Formula  Space group  System  Theory  Result
PbSn  Pmna  -  HISS  electronic DOS in a window of about ±0.2 eV centered on the Fermi energy 0.102 states/eV per atom
V₃Mo₃Ni₂  R32  -  LDA  electronic DOS in a window of about ±0.2 eV centered on the Fermi energy 1.538 states/eV per atom; maximum atom-resolved spin moment 0.001 Bohr magnetons
TiPt₂Ge₃  Pm  in the HfPt₂Ge₃ lattice  MS-PBEl  electronic DOS in a window of about ±0.2 eV centered on the Fermi energy 0.656 states/eV per atom
LaAu₅  P6/mmm  -  r2SCAN+D3(BJ)  electronic DOS in a window of about ±0.2 eV centered on the Fermi energy 0.494 states/eV per atom